- NbY2KO6 in R3: r²SCAN volume 14.7 Å³ per atom
- TiZrHfSe6 in P312, at p = 2 GPa: BEEF-vdW density of states within about 0.2 eV of the Fermi level 0.132 states/eV per atom
- HgNiRhCd in F-43m: r²SCAN lowest optical phonon at the zone centre (negative if imaginary) 129.5 cm⁻¹
- HfTh2O3I6 in Cm: BEEF-vdW hole mass (harmonic mean over directions) 0.513 m_e, shear modulus (Hill average) 11.32 GPa, Young's modulus (Hill average) 30.26 GPa, highest zone-centre vibration of the computed cell 461.3 cm⁻¹, Poisson's ratio (Hill average) 0.337
- PtPd2Nb in P4/mmm: r²SCAN volume 15.5 Å³ per atom
- BaO3 in Aea2, at p = 10 GPa: r²SCAN longest distance from Ba to its first shell of neighbours 2.727 Å, change in volume -13.01 %
- AlGaPAs in R3m, -2% axial strain in the [0001] direction: AM05 calculated band gap 1.14 eV
- PbCdGeO4 in Pmc2_1, (100)-plane biaxial strain: +0.8%: AM05 density of states within about 0.4 eV of the Fermi level 0.126 states/eV per atom